Within HSE06, BaLa2ZnO5 [I4/mcm] is found to have a formation energy of -2.89 eV/atom.
Ba3Ag2O4Br2 [I4/mmm] was studied in r2SCAN+rVV10, where its formation energy equals -1.96 eV/atom.
Within r2SCAN+rVV10, CsHf2Te3Se [P21/m] is found to have a formation energy of -1.22 eV/atom.
Within r²SCAN, SrPtZn [P63/mmc] is found to have a formation energy of -0.78 eV/atom.
Na2ZnGeO4 [Pc] was studied in HSE06, where its formation energy equals -1.79 eV/atom.
Within r2SCAN+rVV10, SbP4O12 [P-1] is found to have a formation energy of -2.07 eV/atom.
YbCl2 [P-3m1] was studied in HSE06+D3, where its formation energy equals -2.62 eV/atom. Experiment gives YbCl2 (Pbca) a formation enthalpy of -181.8 kcal/mol (298 K, second-law vapor pressure).
Nb2O5 [P4/n] was studied in r²SCAN, where its formation energy equals -2.84 eV/atom. As measured, Nb2O5 (α, P2/m) has a formation enthalpy of -1902 kJ/mol (298 K).
Within r²SCAN, La9Gd3OCl34 [Pm] is found to have a formation energy of -2.77 eV/atom.
NiFeTi2O6 [P-1] was studied in r2SCAN+U, where its formation energy equals -2.54 eV/atom.
Hf2Sb [C2/m] was studied in r²SCAN, where its formation energy equals -0.47 eV/atom.
Within r²SCAN, Fe3Si [Fm-3m] is found to have a formation energy of -0.20 eV/atom. In experiments on it, the formation enthalpy is -93.8 kJ/mol (298 K).